DFT results

r²SCAN predicts that an O atom (bonded to 3 In; 2.75 Å from the defect) at an O vacancy holding one H (charge +1; as H on metal; the missing O was bonded to 3 In; nearest metals In at 2.1 Å, In at 2.3 Å, In at 3.1 Å, In at 3.7 Å and In at 3.9 Å) in amorphous In2O3 (remark: such values missed their lab check; a learned potential made the glass; includes a lasting rearrangement of the glass) has a ¹⁷O quadrupolar coupling constant C_Q of 4.27 MHz and an EFG tensor asymmetry of 0.58. r²SCAN predicts that an O atom (neighbours Zn at 2.04 Å (which has 4 O), In at 2.09 Å (5 O), Ga at 2.11 Å (5 O), In at 2.16 Å (6 O); 2.79 Å from the defect) at interstitial H (charge -1; as H on metal; nearest metals In at 1.9 Å, In at 2.1 Å, In at 2.9 Å, In at 3.0 Å and Zn at 3.4 Å) in In-Ga-Zn oxide (amorphous, 4:1:1 metal atomic ratio) (remark: not checked against measurements; a learned potential made the glass; usually not the lowest form at this charge; without the cell's charged background, about 0.2 eV higher per unit of positive charge; with the core hole its sign may differ) has an initial-state O 1s core-level binding energy shift relative to the O average in the defect-free film of -0.19 eV and an initial-state O 1s core-level binding energy shift relative to the same atom in the defect-free structure of -0.62 eV. LAK on r2SCAN geometries gives an In atom (bonded to 6 O; 3.94 Å from the defect) at an O vacancy (charge +2; the missing O was bonded to 1 In, 1 Ga and 1 Zn; nearest metals Zn at 2.0 Å, In at 2.3 Å, Ga at 2.5 Å, Zn at 3.1 Å and In at 3.3 Å) in amorphous InGaZnO4 (cooled at 270 K/ps) (remark: such values missed their lab check, which had only other elements; a learned potential made the glass) a quadrupole coupling constant C_Q of ¹¹⁵In of 146 MHz. DD-r2SCAN predicts that the germanium-oxygen pair (Ge_Zr–O_i) in monoclinic zirconium(IV) oxide (in its lowest form at each charge) (remark: not checked against measurements) has an Ω_rel at q = 0 of 8.7 Å³, a rate of change of formation energy with (001) in-plane biaxial tensile strain at charge 0 of 21 meV/% and a ∂E_form/∂ε for [100] uniaxial loading with free lateral relaxation, tensile strain positive, charge 0 of 8 meV/%. r2SCAN+rVV10 gives a C atom (bonded to 2 F and C, and to Ru of the surface; C-F 1.35 to 1.48 Å, C-C 1.50 Å, C-surface Ru 2.10 Å) of intact adsorbed hexafluorobutadiene on bare Ru(0001) (coverage 0.99 per nm²) a height relative to the topmost heavy atom of the surface before adsorption of 2.0 Å. r2SCAN+rVV10 gives the reaction Br(g) → Br(surface) on initially unpassivated, dimerized germanium (100) in the buckled p(2×2) structure, after adsorbing 4.7 bromine atoms per nm² (1.28 nm² cell) (remark: this method missed its lab check on metals) a ΔEr averaged over coverage from 0 to this value of -3.13 eV. a collision-limit estimate on PBE0-D3(BJ) predicts that the gas-phase reaction InMe(OMe)2 → In(OMe)2 + Me (remark: not checked against measurements) has an upper-bound log10 k(p→∞) at 200 °C, with k in s⁻¹ of -9.7, an upper-bound log10 k(p→∞) at 300 °C, with k in s⁻¹ of -5.0 and an upper-bound log10 k(p→∞) at 400 °C, with k in s⁻¹ of -1.7. transition-state theory on optB88-vdW//r2SCAN+rVV10 gives the reaction Ru(tmm)(CO)3 → C7H5O3Ru* + H* (by C-H scission, and then H2O leaves to the gas; Ru(tmm)(CO)3 = tricarbonyl(trimethylenemethane)ruthenium) at a full inhibitor layer of acetylacetone (enol) (bound by Hacac + OH* → C5H7O2* + H2O; 2.8 per nm²), less one molecule per cell, on wurtzite CoO(0001) with 5.7 bridging OH per nm² (a model of native cobalt oxide) (1.40 nm² cell, gas at 10 Pa) (remark: not checked against measurements; an unconfirmed saddle; other bonds change too; this method nearly closes the oxide's gap; with estimated vibrations) a log10(r_net / s⁻¹) per site at 150 °C, competing reactions neglected of -2.7, a log10(r_net / s⁻¹) per site at 250 °C, competing reactions neglected of -1.6 and a log10(r_net / s⁻¹) per site at 350 °C, competing reactions neglected of -1.0. r2SCAN-D4//ωB97X-D3(BJ) predicts that the dissociative attachment process e + TiClBr → Cl⁻ + TiBr in the gas phase (remark: not checked against measurements) has an Eth (thermochemical, 0 K) of 1.41 eV. transition-state theory on RPBE with PBEsol's prefactor gives a single Rh adatom at an Sb-substituted B-type step of Rh(111), with every second edge atom replaced by Sb (remark: the same calculation in r2SCAN+rVV10 missed its lab check on barriers; the adatom is metastable, as it's lower once it enters or rearranges the surface; the added element's arrangement is assumed; the prefactor is assumed, and may be tenfold off) a frequency per pathway of exchange descent at the step edge at 25 °C of 1.9e+07 s⁻¹, a frequency per pathway of exchange descent at the step edge at 100 °C of 2e+08 s⁻¹, a frequency per pathway of exchange descent at the step edge at 250 °C of 2.8e+09 s⁻¹ and a frequency per pathway of exchange descent at the step edge at 400 °C of 1.2e+10 s⁻¹. transition-state theory on HSE06-D3(BJ)//r2SCAN+rVV10 predicts that tricarbonyl(2,3-dimethylbutadiene)ruthenium adsorbed on a full inhibitor layer of trimethoxy(propyl)silane (bound by Si(nPr)(OMe)3 + H* → SiC5H13O2* + CH4O; 2.8 per nm²) on amorphous SiO2 with 4.1 OH per nm² (1.45 nm² cell, gas at 10 Pa) (remark: not checked against measurements; one patch of a glass that a learned potential made; the slab has a lower form; with estimated vibrations) has a log10 of the equilibrium fractional coverage by the intact molecule at 250 °C, ignoring reactions of -9.5. ωB97M-V//ωB97X-D3(BJ) gives gaseous WF2Cl (name: chlorodifluorotungsten) a W(5d) character of the attached electron's orbital at the anion's equilibrium geometry of 52 %, a W(6s) character of the attached electron's orbital at the anion's equilibrium geometry of 44 % and an RMS radius of the excess-electron orbital in the relaxed anion of 1.9 Å. PBEsol ΔSCF on r2SCAN geometries predicts that a Ti atom (bonded to 1 O at 1.70 Å and 5 N at 2.13 to 2.47 Å; bonded to the added O; 0.3 Å outside the electrode's outer plane against the amorphous SiO2) at interstitial O (2.0 Å into the amorphous SiO2 from the electrode's outer plane) in a stack of metal-insulator-metal stack of amorphous HfO2 and amorphous SiO2 with TiN(001) electrodes (oxygen excess of 1.7 nm⁻²) (remark: atoms' shifts narrowly missed their lab check; one small model of the interface) has a Ti 2p3/2 CEBE (zero at EF, scale calibrated to one measured line) of 456.22 eV, a ΔEB(Ti 2p) relative to the electrode-interior average without the defect of 0.65 eV, a Ti 2p initial-state shift with respect to the average binding energy in the electrode interior of the defect-free stack of 0.11 eV and a Ti 2p final-state shift vs. the mean peak position in the electrode interior in the absence of the defect of 0.54 eV. transition-state theory on optB88-vdW//r2SCAN+rVV10 predicts that the reaction Hf(NMe2)4 → Hf(NMe2)3* + NMe2* (with further changes of bonds; Hf(NMe2)4 = tetrakis(dimethylamido)hafnium) on OH-covered m-HfO2(-111) (terminal hydroxyls: 2.3 nm⁻², bridging hydroxyls: 2.3 nm⁻²) (1.31 nm² cell, gas at 10 Pa) (remark: r2SCAN+rVV10 missed its lab check on sticking probabilities; with estimated vibrations) has a decadic logarithm of the rate coefficient in s⁻¹ for reaction out of the adsorbed state at 250 °C of 6.2. r²SCAN gives indium-doped wurtzite AlN (8.33% of cation sites) ((0001) film at +2% biaxial strain, one quasi-random Al44In4N48 cell, single domain) (remark: the same calculation in r2SCAN+rVV10 missed its lab check) an effective d33 of a film clamped by its substrate, along the film normal of 5.58 pm/V. HSE06 predicts that aluminum-site phosphorus (P_Al) in sapphire (aluminum(III) oxide) (charge -3, spin 1/2, about C1 symmetry, nucleus: P with 2 O at 1.87 to 1.94 Å, part of the defect and with the most spin) (remark: this charge is never the stable one; the isotropic part lacks core polarization) has an isotropic ³¹P hyperfine coupling constant of 57.0 MHz and a ³¹P dipolar HFC A_dip (A∥ = A_iso + 2A_dip) of 262 MHz. RPBE + defect scattering theory gives nickel-site rhenium (Re_Ni) in nickel monoaluminide (Pm-3m) (remark: not checked against measurements) a residual resistivity per atomic percent in the dilute limit of 9.80 μΩ cm per at.%. GGA-PBEsol gives fluorine in an interstitial position (F_i) in nickel monosilicide (Pnma) (remark: not checked against measurements; a host atom left its site as it relaxed) a ΔEf relative to the most stable F site (Ni-rich limit set by E_f = 0 for a native defect) of 1.65 eV, a ΔEf relative to the most stable F site (Si-rich limit set by E_f = 0 for a native defect) of 1.92 eV and a formation energy above that of the most favorable F site, for chemical potentials at the middle of their allowed range of 0.88 eV. r2SCAN+rVV10 predicts that tricarbonyl(trimethylenemethane)ruthenium adsorbed on a full inhibitor layer of ethanol (bound by EtOH → C2H5O* + ½ H2; 4.7 per nm²) on bare (111) face of copper (1.48 nm² cell) has a d_min(O_molecule–H_inhibitor) of 2.59 Å, a precursor Ru height relative to the top of the undisturbed layer (highest heavy atom) of 3.5 Å and a Bader charge of the adsorbate of -0.02 e. PBEsol ΔSCF on r2SCAN+rVV10 geometries predicts that a Sn atom (bonded to 4 Cl) of gaseous tin tetrachloride (SnCl4) (isolated molecule) (remark: its calibration, in a metal, may not carry over) has a Sn 3d5/2 XPS binding energy on the vacuum scale with single-line experimental calibration of 494.72 eV. r²SCAN predicts that the 16 O atoms (those within 4 Å of the defect) at an O vacancy holding two H (charge 0; as two H on metals; the missing O was bonded to 2 In and 1 Ga; nearest metals In at 1.8 Å, Ga at 1.8 Å, In at 2.3 Å, Ga at 3.1 Å and Ga at 3.2 Å) in In-Ga-Zn oxide (amorphous, 1:3:2 metal atomic ratio) (remark: not checked against measurements; a learned potential made the glass) has an average O 1s XPS binding-energy shift (initial-state approximation, referenced to the same atoms without the defect) of 0.07 eV. r2SCAN+rVV10 gives a C atom (in C2H5S; bonded to 2 H, C and S) of the adsorbed product of the step EtSH → SEt* + H* (EtSH dissociates at a bond to H) on adsorbate-free W (110) facet (coverage 0.88 per nm²) (remark: the product may have lower forms) a bond length d(C-H) of 1.09 Å, a d(C–C) of 1.51 Å, a bond length d(C-S) of 1.85 Å and a height relative to the topmost heavy atom of the surface before adsorption of 3.6 Å. ωB97X-D3(BJ) predicts that the gas-phase silylation Rh(C2H4)2(acac) + Si2H6 → Rh(C2H4)2(SiH3) + SiH3OC(CH3)(CHC(CH3)(O)) (acac: acetylacetonate) has a distance between the newly bonded Rh and Si atoms in the first product of 2.22 Å, a Mayer bond order of the first product's new rhodium–silicon bond of 1.11 and a q_Hirshfeld(Rh) in product 1 of 0.26 e. PBE0-D3(BJ) gives the gas-phase reaction Mo(OtBu)6 → Mo(OtBu)5 + OtBu a Mo-O bond length to the leaving ligand in the reactant of 1.894 Å, a total Wiberg-Mayer bond order to the leaving ligand of 0.84, an inverse compliance constant of the breaking bond of 269 N/m, a Bader charge of the leaving ligand in the reactant of -0.50 e and an electronic dissociation energy with fragments kept at their geometries in the reactant of 351 kJ/mol.